First-principles data

HSE06 ΔSCF on r²SCAN+rVV10 geometries gives a C atom (in a molecule with no bond to the surface; bonded to 2 H, N and C; one of 4 alike) of intact adsorbed Hf(NEtMe)4 on amorphous SiO2 with 4.1 Si-CH3 groups/nm² (θ = 0.69 nm⁻²) (remark: not checked against measurements; one small patch, and a learned potential made the glass) a C 1s BE shift from C with 2 H, N and C as bonded neighbors in TEMAH vapor of -0.71 eV.
HSE06 on r²SCAN+rVV10 geometries predicts that a freestanding (101)-oriented rutile TiO2 (P42/mnm) film 6 cation layers thick (clean film held at -2% biaxial lattice strain) (remark: not checked against measurements; these methods wrongly put other TiO2 phases below rutile) has an energy relative to the bulk rutile (P42/mnm) phase without strain of 314.4 meV per cation and an energy of the equally strained crystal that it was cut from relative to the bulk rutile (P42/mnm) phase without strain of 28.0 meV per cation.
r²SCAN+rVV10 predicts that single-layer In2Se3 (α-In2Se3 prototype) (at -4% biaxial strain, uniform polarization reversal at fixed lattice, starting with the fourfold metal below and sixfold above, s is the path length over all atoms) (remark: not checked against measurements) has an electrostatic potential difference at s = 0.39 Å (top vacuum minus bottom vacuum) of -1.38 V, an electrostatic potential difference at s = 0.9 Å (top vacuum minus bottom vacuum) of -1.24 V, an electrostatic potential difference at s = 1.31 Å (top vacuum minus bottom vacuum) of -1.02 V, an electrostatic potential difference at s = 1.72 Å (top vacuum minus bottom vacuum) of -0.69 V, an electrostatic potential difference at s = 2.18 Å (top vacuum minus bottom vacuum) of -0.27 V and an electrostatic potential difference at s = 2.59 Å (top vacuum minus bottom vacuum) of 0.05 V.
scalar-relativistic r²SCAN predicts that the iodine–iridium neutral-atom pair in isolation (energies in the center-of-mass system, collision at zero impact parameter, lowest state found) (remark: not checked against measurements) has an apsis of the collision at 300 eV of 1.018 Å, an apsis of the collision at 1000 eV of 0.764 Å and an apsis of the collision at 3000 eV of 0.563 Å.
r2SCAN meta-GGA gives a Zn atom (bonded to 5 O; 3.95 Å from the defect) at an O vacancy (charge +2; the missing O was bonded to 1 In and 2 Ga; nearest metals Ga at 2.2 Å, In at 2.6 Å, Ga at 3.0 Å, Zn at 3.4 Å and In at 3.5 Å) in non-crystalline In–Ga–Zn oxide with [In]:[Ga]:[Zn] = 1:3:2 (remark: not checked against measurements; a learned potential made the glass; includes a lasting rearrangement of the glass; without the cell's charged background, about 0.2 eV higher per unit of positive charge; with the core hole its sign may differ) a Zn 1s BE shift (initial state only) vs. mean Zn BE of the defect-free film of 0.29 eV and an initial-state chemical shift of the Zn 1s XPS binding energy from the same atom's defect-free value of 0.15 eV.
HSE06 on r²SCAN geometries gives an O atom (bonded to 1 In, 1 Ga and 1 Zn; 3.17 Å from the defect) at an O vacancy (charge 0; the missing O was bonded to 1 In, 1 Ga and 1 Zn; nearest metals In at 1.4 Å, Zn at 1.9 Å, Zn at 2.7 Å, Ga at 3.1 Å and In at 3.4 Å) in amorphous In-Ga-Zn oxide (In:Ga:Zn = 4:2:3) (remark: such values missed their lab check; a learned potential made the glass) a C_Q (e²qQ/h) of ¹⁷O of 4.58 MHz.
r²SCAN+rVV10 predicts that a surface Ir atom (bonded to 9 Ir, and to N of the adsorbate; 1.2 Å below the adsorbate-free surface's top heavy atom) beside intact adsorbed N2O on Ir(111) slab with a p(2×2) array of O adatoms in threefold fcc positions (¼ monolayer) (θ = 0.98 nm⁻²) (remark: at best metastable, as a reacted form is lower) has a shortest Ir–Ir bond length of 2.73 Å, an upper end of the Ir–Ir bond-length range of 2.75 Å and an Ir–N(ads) bond length of 2.00 Å.
r²SCAN+rVV10 predicts that rutile TiO2 with 1 Mg for Ti and 2 Sb for Ti in 8 formula units (lowest arrangement found, stress-free, space group Imm2) (remark: not checked against measurements) has a normalized projection of the VBM onto O atoms of 0.99, a proportion of the conduction band edge derived from titanium states of 0.82, a proportion of the conduction band edge derived from oxygen states of 0.11 and a proportion of the conduction band edge derived from antimony states of 0.06.
r²SCAN on r²SCAN+rVV10 geometries predicts that a surface Mo atom (bonded to 10 Mo, and to N of the adsorbate; level with the adsorbate-free surface's top heavy atom; one of 2 alike) beside intact adsorbed NO on clean Mo(110) (θ = 0.89 nm⁻²) has a ground-state QTAIM charge of Mo of 0.31 e, a net Bader charge of the core-ionized molybdenum atom, core-hole charge included of -0.13 e and a spread of the Mo 3d5/2 initial-state shifts across like atoms (highest minus lowest) of 0.19 eV.
rev-vdW-DF2 predicts that the reaction CH2C(CH)OH* → CH2C(CH)O* + H* on Ru(0001) (remark: this method missed its lab check) has an energy barrier for the surface reaction from the adsorbed initial state of 0.66 eV.
DD-RSH-CAM gives a sulfur dopant on an oxygen site in cubic Y2O3 [Ia-3] (remark: this charge state isn't settled) a nearest-neighbour distance dNN of S (neighbour: Y), charge -1 of 2.49 Å, a S dopant offset from the lattice site at q = -1 of 0.39 Å, a nearest-neighbour distance dNN of S (neighbour: Y), charge -2 of 2.51 Å and a S dopant offset from the lattice site at q = -2 of 0.38 Å.
r²SCAN on r²SCAN+rVV10 geometries predicts that one CO2 molecule in amorphous SiBCN with 8% H (modelled as Si28B24N54C8H10) (remark: not checked against measurements; the glass is a bond-switching model; for the intact gas, which may also react with the glass; may be too low, as a cell with no path isn't counted; in some cells the gas reacts beyond the saddle) has a 3-cell median of the bottleneck energy on the easiest permeation path through the glass, relative to the permeant in vacuum of 1.10 eV and a median percolation barrier for diffusion through 3 glass cells, each measured from its deepest site of 1.30 eV.